DFT results

According to DD-PBE0 on HSE06 geometries, interstitial H next to interstitial O in diamond cubic Si (space group Fd-3m) (charge 0, spin 1/2, about Cs symmetry, nucleus: Si with 4 Si at 2.35 to 2.36 Å, 3.51 Å from the atom with the most spin, mean of 2 alike) (remark: this charge is never the stable one; probably depends on the cell's size) has an atomic spin population (Voronoi partitioning) of 0.020 electrons.